BaAuAl6 in P4/mmm by HSE06 -> computed band gap 0.0 eV
Mn2Fe3 in Fmmm by LDA -> computed band gap 0.0 eV
KMgVO4 in Cmcm by MS1 -> computed band gap 3.7 eV
CuSn3O4 in Amm2 by LDA -> computed band gap 0.0 eV
Al2BP3 in I-4m2, +2.25% shear deformation between [001] and [110] by LDA -> computed band gap 0.7 eV
Zn3HgS4 in P-43m by HSE06 -> computed band gap 2.3 eV
Ta2C in Fd-3m by LDA -> computed band gap 0.0 eV [experiment: Ta2C (hexagonal L'3 type, P63/mmc): band gap = 0 eV (a metal, no gap)]
Ta8Al in I4/mmm, -0.5% biaxial strain parallel to (001) by LDA -> computed band gap 0.0 eV
HfTi2GeO8 in Immm by r²SCAN -> computed band gap 2.3 eV
K2MgGeS4 in I-42m by HSE06 -> computed band gap 4.1 eV
CaNiGeSi2 in I4mm by HSE06 -> computed band gap 0.0 eV
BePb3Sn2Te6 in C2/m by PBEsol (remark: doubtful: the gap is so narrow that the bands may be crossed or inverted) -> computed band gap 0.0 eV